r2SCAN meta-GGA gives tetragonal RhZrCa in P4/nmm an absorptive part of the interband relative permittivity at 0.5 eV of 10, an absorptive part of the interband relative permittivity at 0.75 eV of 12, an absorptive part of the interband relative permittivity at 1 eV of 23, an absorptive part of the interband relative permittivity at 1.25 eV of 27, an absorptive part of the interband relative permittivity at 1.5 eV of 24 and an absorptive part of the interband relative permittivity at 2 eV of 11.
r2SCAN+rVV10 predicts that monoclinic GeSiSe3 in C2/m has a m_h* (DOS) of 1.8 m0, an effective density of states in the valence band at room temperature of 6e+19 per cm³ and a splitting of the top two valence bands of 0.37 eV.
r2SCAN+rVV10 gives orthorhombic NaB3H8 in Pmn2_1 an elastic shear modulus of 10.2 GPa, a Young's modulus E of 26.0 GPa, a Poisson coefficient of 0.27, a density of 1.10 g/cc, a K of 18.4 GPa and a universal anisotropy index (5G_V/G_R + K_V/K_R − 6) of 0.36.
r2SCAN meta-GGA predicts that orthorhombic WTi3 in Cmcm has a hyperbolic bandwidth of 0.00 eV and a mean imaginary dielectric constant ε₂ due to interband transitions at wavelengths of 800 to 2500 nm of 55.
r2SCAN meta-GGA predicts that tetragonal MnZn2MgS4 in I-42m has a number of electrons in occupied 3d states per Zn atom of 10, a mean energy of the filled zinc 3d states measured from the valence band edge of -6.29 eV, a number of electrons in occupied 3d states per Mn atom of 5.3, a mean energy of the filled manganese 3d states measured from the valence band edge of -2.25 eV, a number of electrons in occupied 3p states per S atom of 5.3 and a mean energy of the filled sulfur 3p states measured from the valence band edge of -2.64 eV.
r2SCAN+rVV10 gives monoclinic CrBi2Se4 in C2/m a density of electronic states at ε_F of 0.15 per eV per atom.
r2SCAN+rVV10 predicts that Ba2RhInN in P4/mmm has a nearest-neighbour bond length d(Rh–N) of 1.89 Å, a nearest-neighbour bond length d(Ba–N) of 2.96 Å and a nearest-neighbour bond length d(Ba–In) of 3.51 Å.
r2SCAN+rVV10 shifted to the HSE06 gap gives monoclinic C4H6F4O2 in P2_1/c a direct optical absorption onset E_onset at 1 μm⁻¹ of 8.07 eV, a calculated absorption onset relative to the band gap of 0.15 eV, a direct optical absorption onset E_onset at 10 μm⁻¹ of 9.85 eV, a direct-transition absorption coefficient α(589 nm) of 0.00 per μm and an ideal solar conversion efficiency of a 0.5 micron thick PV cell without phonon-assisted absorption of 0.0 %.
r2SCAN+rVV10 predicts that orthorhombic Bi3AuBa3 in Imm2 has a number of electrons in occupied 6p states per Bi atom of 4.3 and a Bi 6p-band center vs. E_F (occupied states) of -2.22 eV.
r2SCAN meta-GGA gives trigonal Ru3Ba6O12Cl2 in P-3m1 a highest spin moment in any atom-centred sphere of 1.37 Bohr magnetons.
r2SCAN meta-GGA gives orthorhombic ZnPtZr in Cmcm (remark: metallic, and in good metals electrons carry most of the heat) a κ_e (Wiedemann–Franz, 300 K) of 19 W m⁻¹ K⁻¹, a B/G of 3.14, a longitudinal wave velocity of 4.54 km/s, a shear sound velocity of 2.15 km/s, an average speed of sound of 2.42 km/s, a θ_Debye of 278 K and a minimum lattice thermal conductivity κ_min of 0.73 W m⁻¹ K⁻¹.
r2SCAN meta-GGA gives monoclinic Al2In4Sr3 in Cm a volume per atom of 28.2 Å³ per atom.
r2SCAN meta-GGA predicts that monoclinic ZnPd6Ba2As in C2/m has a C11 of 118 GPa, a C12 of 62.1 GPa, a C13 of 60.3 GPa, a C22 of 107 GPa, a C23 of 61.1 GPa and a C33 of 107 GPa.
r2SCAN meta-GGA predicts that orthorhombic PtNi3La4 in Pmm2 has a plasma frequency ω_p of 4.33 eV, a v_F,rms of 4.66 ×10⁵ m/s, a ρ_0λ product of 12.8 ×10⁻¹⁶ Ω m², a lowest free-carrier plasma energy of 3.25 eV, a maximum Drude plasma frequency of 5.09 eV and a best-axis ρλ of 9.45 ×10⁻¹⁶ Ω m².
r2SCAN meta-GGA predicts that orthorhombic GaRhNi14 in Amm2 has a nearest-neighbour spacing d(Ni–Ni) of 2.45 Å and a nearest-neighbour bond length d(Rh–Ga) of 2.48 Å.
r2SCAN+rVV10 predicts that monoclinic La4GeTeS2 in P2/m has a lanthanum 5d density of states at the Fermi energy per eV per lanthanum atom of 0.55, a lanthanum 4f density of states at the Fermi energy per eV per lanthanum atom of 0.099, a germanium 4s density of states at the Fermi energy per eV per germanium atom of 0.001, a germanium 4p density of states at the Fermi energy per eV per germanium atom of 0.17, a tellurium 5s density of states at the Fermi energy per eV per tellurium atom of 0.001 and a tellurium 5p density of states at the Fermi energy per eV per tellurium atom of 0.064.
r2SCAN meta-GGA gives monoclinic Ga3Pd2Ca2 in C2/m a calcium electric field gradient (V_zz) of -3.04 ×10²¹ V/m², a η of the EFG at Ca of 0.49, a modulus of the calcium nuclear quadrupole coupling e²Qq/h of 3.00 MHz, a highest Ca NQR frequency of 0.626 MHz, a palladium electric field gradient (V_zz) of 9.01 ×10²¹ V/m² and a η of the EFG at Pd of 0.59.
r2SCAN meta-GGA gives tetragonal Zn2Au2Ca in P4/nmm a N(E_F) with SOC of 0.36 per eV per atom.
r2SCAN meta-GGA gives Ni2Cu2Zn3 in Cmmm an average QTAIM atomic volume of Ni of 12.1 Å3, an average QTAIM atomic volume of Cu of 12.5 Å3 and an average QTAIM atomic volume of Zn of 11.6 Å3.
r2SCAN meta-GGA gives SrRu2Si2 in Fddd a maximum ρλ over the transport axes of 97.1 ×10⁻¹⁶ Ω m².
r2SCAN meta-GGA gives orthorhombic Co2MgSc6 in Immm an E_f of -0.10 eV/atom.
r2SCAN meta-GGA gives Ta4AlC3 in P63/mmc a real part of the dielectric constant at a wavelength of 633 nm of 12 and an ε_2 at 633 nm of 31.
r2SCAN + SOC predicts that monoclinic InMnCuSe3 in Cm has a MAE per unit volume of 0.098 MJ/m³ and a magnetocrystalline anisotropy energy of 0.090 meV per magnetic atom.
r2SCAN+rVV10 predicts that orthorhombic InYTe3 in Ama2 has a m_e* along a of 0.26 m0, an effective mass of electrons along the crystallographic c axis of 0.31 m0 and an electron effective mass along b of 1.1 m0.